First-principles data

Task: estimate the ωB97X-D3(BJ) result for gaseous CoCp(CO)(thf)⁻ (doublet, in loosely held pieces, anion of: carbonyl(cyclopentadienyl)(tetrahydrofuran)cobalt).
Answer: shortest Co-C distance 1.685 Å